- Ba-Mg-Cu compound BaMg₃Cu (space group Pm3̄m): r2SCAN net magnetization 0.18 μ_B/atom
- TlNiTeO₆ (space group P4₂nm): r2SCAN+U net magnetization 0.00 μ_B/atom
- La-Y-Bi compound La₂YBi₂ (space group P4/mbm): r2SCAN+rVV10 net magnetization 0.00 μ_B/atom
- KWTeO6 (space group P-31c): r2SCAN net magnetization 0.00 μ_B/atom
- titanium niobium nickel silicide TiNbNi₂Si₄ (space group P4mm): r2SCAN net magnetization 0.17 μ_B/atom
- potassium manganese vanadium oxide K₂MnV₄O₁₂ (space group P2₁/c): r2SCAN+U net magnetization 0.26 μ_B/atom
- thorium plutonium oxide Th₃PuO₈ (space group R3̄m): r2SCAN net magnetization 0.33 μ_B/atom
- platinum vanadium selenide PtVSe₄ (space group Cm): r2SCAN+rVV10 net magnetization 0.17 μ_B/atom
- K₂MnGeCl₆ (space group P1̄): r2SCAN+U+rVV10 net magnetization 0.00 μ_B/atom
- Sr2EuAmO6 (space group P21/c): r2SCAN net magnetization 1.00 μ_B/atom
- Ag₄MgMo₂Te₈O₂₄ (space group P1): r2SCAN+U net magnetization 0.00 μ_B/atom
- Mn2Ir9Zn (space group P4/mmm): r2SCAN net magnetization 0.00 μ_B/atom
- Ti-Ni-Ir compound TiNi₂Ir (space group P4/mmm): r2SCAN net magnetization 0.16 μ_B/atom
- potassium bismuth plutonium sulfide K₂BiPuS₄ (space group P2/m): r2SCAN+rVV10 net magnetization 0.00 μ_B/atom
- Mg-Ti-In compound MgTi₂In₂ (space group P4/mbm): r2SCAN net magnetization 0.00 μ_B/atom
- MnTi3S8 (space group R-3m): r2SCAN+rVV10 net magnetization 0.00 μ_B/atom
- Sc-Zn compound Sc₃Zn (space group Immm): r2SCAN net magnetization 0.00 μ_B/atom
- Mn-Ni-Pt compound Mn₃NiPt₄ (space group Cmmm): r2SCAN net magnetization 0.66 μ_B/atom
- gallium chromium telluride GaCr₃Te₆ (space group P3m1): r2SCAN+rVV10 net magnetization 0.89 μ_B/atom
- yttrium oxide YO (space group Pmmn): r2SCAN net magnetization 0.00 μ_B/atom
- La2ZrAg (space group P4/mmm): r2SCAN net magnetization 0.00 μ_B/atom
- Sr3EuZr4O12 (space group Pm): r2SCAN net magnetization 0.35 μ_B/atom
- TlAg2PdBr8 (space group P2/m): r2SCAN+rVV10 net magnetization 0.08 μ_B/atom
- Pt-Fe-Ga compound Pt₂FeGa (space group P4/mmm): r2SCAN net magnetization 0.00 μ_B/atom
- La5Au2C2 (space group Pbam): r2SCAN net magnetization 0.09 μ_B/atom
- barium gadolinium oxide Ba₂Gd₂O₅ (space group P4mm): r2SCAN net magnetization 0.00 μ_B/atom
- sodium copper plutonium telluride Na₂Cu₂PuTe₄ (space group C2/m): r2SCAN+rVV10 net magnetization 0.00 μ_B/atom
- Ti₃AsSe₃ (space group P6₃/m): r2SCAN net magnetization 0.13 μ_B/atom
- Y-Co-Sn compound Y₆Co₂Sn (space group Immm): r2SCAN net magnetization 0.02 μ_B/atom
- RbBa2PuBr8 (space group Pmmm): r2SCAN+rVV10 net magnetization 0.42 μ_B/atom
- Ba₆Ru₃O₁₂Cl₂ (space group P3̄m1): r2SCAN net magnetization 0.00 μ_B/atom
- Ca₁₂P₅N₂ (space group C2/m): r2SCAN+rVV10 net magnetization 0.15 μ_B/atom